{"compound": "CaLa2Cu2O7", "space_group": "No. 139", "method": "HSE06", "theoretical energy gap [eV]": 1.6}
{"compound": "GdPt2Si", "space_group": "No. 62", "method": "r²SCAN", "theoretical energy gap [eV]": 0.0}
{"compound": "Li5VO(PO4)2", "space_group": "No. 72", "method": "HSE06", "theoretical energy gap [eV]": 3.1}
{"compound": "SrMgAg2In2", "space_group": "P-3m1", "method": "r²SCAN", "theoretical energy gap [eV]": 0.0}
{"compound": "RbSr2OsO5", "space_group": "No. 71", "method": "r²SCAN", "theoretical energy gap [eV]": 1.3}
{"compound": "RbPaV2O7", "space_group": "No. 123", "method": "r²SCAN", "theoretical energy gap [eV]": 0.4}
{"compound": "Cs2KTlF6", "space_group": "No. 12", "method": "HSE06", "theoretical energy gap [eV]": 5.8}
{"compound": "ZnZr4N2S", "space_group": "No. 187", "method": "r²SCAN", "theoretical energy gap [eV]": 0.0}